RPBE//rev-vdW-DF2 gives the reaction MoH2Cp2* → MoHCp2* + H* on Mo(111) (remark: an adsorbate's ring lies on the surface, and has nearly left its metal; it probably has a faster way to split) an activation energy (Ea) relative to the adsorbed reactant state of 0.01 eV.

PBE0-D3(BJ) on r2SCAN+rVV10 geometries gives the reaction Si-C + HCl → Si-Cl + H-C of one molecule with one Si-C bond in a-SiC:H (42 at.% H, Si40C44H60) (Si–C 1.95 Å, one bond taken as typical, target Si linked to 1 H and 3 C, outgoing C linked to 4 Si at 108°/109°/110° to the bond) (remark: not checked against measurements; the glass is a bond-switching model) a pre-reactive complex energy relative to the separated reactants (free molecule and empty glass) of 0.61 eV.

DD-r2SCAN gives Fe on Ti's site in rutile TiO2 (P42/mnm) (net spin 3 μB at charge +1 and 4 μB at charge 0) (remark: one charge is never the lowest (negative U); the spin is unsure; depends on the cell's size; such values missed their lab check) an effective mode energy in charge state +1, one-dimensional +1/0 configuration coordinate of 25 meV, an E(q = 0, Req of q = +1) − E(q = 0, Req of q = 0) of 1.20 eV, an electron–phonon coupling strength (Huang–Rhys factor) in charge state 0, from the geometry of charge state +1 of 35, an effective mode energy in charge state 0, one-dimensional +1/0 configuration coordinate of 29 meV and a FWHM at 0 K of the luminescence from electron capture by a centre of charge +1 of 0.53 eV.

rev-vdW-DF2 predicts that the band of the C-C stretch of CH bonded to two C and Ru (mixed with the bend of CH bonded to two C and Ru; the higher in wavenumber of 2 such; one mode per cell) at the reacting site before the step C5H5* + H* → CpH (earlier: CpH dissociates at a bond to H) on clean Ru(0001) (1.0 nm² surface cell) (remark: such values missed their lab check in r2SCAN+rVV10) has a wave number (harmonic) of 1279 1/cm.

optB88-vdW//rev-vdW-DF2 gives CH3C(CH)C(CH2)CH3* → CH3C(CH)C(CH)CH3* + H* on Al/Ru-terminated RuAl(110) (remark: not checked against measurements) a reaction energy E_rxn, non-interacting separate adsorbates of -0.18 eV.

HSE06 gives Tc_Si in α-quartz silica (P3221) (total magnetic moment 2 μB for q = +1 and 1 μB for q = 0) (remark: the spin is unsure) a (+/0) thermodynamic transition level above the valence band edge of 3.43 eV and a (+/0) thermodynamic transition level below the conduction band edge of 4.39 eV.

rev-vdW-DF2 gives an ordered monolayer of the sulfonic acid C8H18O3S (R-SO3H → RSO3* + H*, R = octyl, H* on a surface anion) on bare β-Ga2O3(010) (2.91 molecules per nm², 2 per cell) (remark: not checked against measurements; the uncoated surface has a lower, rebuilt form) a SAM formation energy per molecule vs the unfunctionalized surface and gas-phase precursor (negative if exothermic) of -3.45 eV and a reaction energy per unit area relative to the uncoated surface and gas-phase molecules (negative = favorable) of -10.1 eV/nm².

LAK with a full core hole on r2SCAN geometries gives an O atom (neighbours Ga at 1.85 Å (which has 5 O), In at 2.05 Å (5 O), In at 2.12 Å (5 O); 2.39 Å from the defect) at an O vacancy (charge +2; the missing O was bonded to 3 In and 1 Ga; nearest metals In at 2.2 Å, Ga at 2.2 Å, In at 2.3 Å, In at 2.5 Å and In at 3.3 Å) in amorphous indium-gallium oxide (3:1 In:Ga) (broadened by 1 eV, energy scale aligned to the experimental peak of ZnO) (remark: such values missed their lab check; a learned potential made the glass; the structure isn't a minimum in HSE06) a location of the 5th of 5 maxima in the O K-edge absorption cross-section of 544.8 eV.

PBEsol on r2SCAN geometries gives an extra Y atom in amorphous sp²-bonded BN (mean over cells' lowest sites) (remark: not checked against measurements; the glass is a bond-switching model; a charge between them is left out, as it didn't stay on the guest) a (3+/+) thermodynamic transition level above the valence band edge of 0.28 eV.

r2SCAN+rVV10 predicts that GaN(0001), with OH on three in four of the top Ga atoms and H2O on the rest, after adsorbing 7.6 HCl per nm² (1.05 nm² cell) (remark: a rebuilt layer, which a real surface needn't reach; the polar slab has an unscreened field; the starting surface has a lower form) has a ΔE_vac vs. the unmodified surface (referenced to the potential deep in the slab) of 1.30 eV.

r2SCAN gives the N-O interstitial pair in cubic cobalt (Fm-3m) (supercell of 108 sites, d(N–O) = 2.54 Å, 2 host neighbors in common, CN(N–Co) = 6, CN(O–Co) = 6) an atomic magnetic moment of nitrogen of 0.01 μB and an atomic magnetic moment of oxygen of 0.20 μB.

HSE06 predicts that interstitial Pt in HfZrO4 (P21) (an ordered alloy, with the pure elements as reservoirs) (remark: a lower state may be missing; the guest may have taken a host atom's site; a hybrid suits this metal reservoir poorly; not checked against measurements) has a formation energy at the VBM for charge state -2 of 14.12 eV and a formation energy at the VBM for charge state -4 of 24.23 eV.

PBEsol on rescaled r2SCAN geometries predicts that diffusion of interstitial Cl in tetragonal niobium trialuminide (I4/mmm) (remark: not checked against measurements) has a diffusion barrier in the (001) plane without zero-point correction of 0.70 eV and a ZPE-corrected (001) in-plane migration barrier (ZPE from r2SCAN) of 0.69 eV.

optB88-vdW on rev-vdW-DF2 geometries predicts that an ordered monolayer of the thiol C11H24S (R-SH → RS* + ½ H2, R = undecyl) on clean Ir(111) (coverage 5.24 molecules nm⁻², 1 per surface cell) (remark: this kind of calculation missed its lab check; such changes were mostly too negative; noisy by about 0.05 eV) has a work function change upon coating of -2.34 eV.

LAK on r2SCAN geometries predicts that a Zn atom (bonded to 4 O at 1.97 to 2.04 Å) in amorphous indium-zinc oxide (1:5 In:Zn) (quenched structure 3, no defects) (remark: such values missed their lab check; a learned potential made the glass) has a zinc-67 quadrupolar coupling C_Q of 20.7 MHz.

HSE06 ΔSCF on r2SCAN geometries predicts that a Zn atom (neighbours O at 1.91, 1.97, 2.02 and 2.13 Å; nearest metal In at 3.09 Å; 1.99 Å from the defect) at an O vacancy (charge +2; the missing O was bonded to 2 Ga and 1 Zn; nearest metals Zn at 2.0 Å, Ga at 2.4 Å, Ga at 3.0 Å, Zn at 3.5 Å and In at 3.6 Å) in In-Ga-Zn oxide (amorphous, 1:4:1 metal atomic ratio) (remark: not checked against measurements; a learned potential made the glass; without the cell's charged background, about 0.2 eV higher per unit of positive charge) has a core-electron binding energy shift ΔCEBE of Zn 2p from the Zn mean in the defect-free film of 0.53 eV.